{"compound": "a free-standing (-111) film of 6 cation layers cut from monoclinic (P21/c) Hf0.5Zr0.5O2", "system": "Hf and Zr in alternate planes, with 2 H2O taken up on each face per 44 Å² cell", "method": "r²SCAN+rVV10", "remark": "not checked against measurements; sensitive to the arrangement of H", "mean bond length in cation layer 1 (counted from the face with the higher vacuum level) [Å]": 2.138, "mean bond length in cation layer 2 (counted from the face with the higher vacuum level) [Å]": 2.133, "mean bond length in cation layer 3 (counted from the face with the higher vacuum level) [Å]": 2.133, "mean bond length in cation layer 4 (counted from the face with the higher vacuum level) [Å]": 2.133, "mean bond length in cation layer 5 (counted from the face with the higher vacuum level) [Å]": 2.134, "mean bond length in cation layer 6 (counted from the face with the higher vacuum level) [Å]": 2.136}